Calculated properties

hexagonal GaN, Fe-As pair (Fe_Ga–As_N), charge +1, spin 2, about C3v symmetry, nucleus: N with 1 Fe at 1.91 Å and 3 Ga at 1.95 to 1.98 Å, 1.91 Å from the atom with the most spin, mean of 3 alike by DFT-HSE06 (remark: may be spin-contaminated; the sign means little, as η is near 1) -> quadrupolar coupling constant C_Q for nitrogen-14 0.58 MHz, η_Q 0.91
wurtzite AlN (P63mc), Hf on Al's site next to Hf on Al's site, charge +1, spin 1/2, about Cs symmetry, nucleus: N with 3 Al at 1.88 to 1.89 Å and 1 Hf at 2.08 Å, 2.08 Å from the atom with the most spin, mean of 2 alike by r²SCAN on HSE06 geometries -> quadrupolar coupling constant C_Q for nitrogen-14 -0.93 MHz, ∫(ρ↑ − ρ↓) dV over the atom's Voronoi cell 0.033 electrons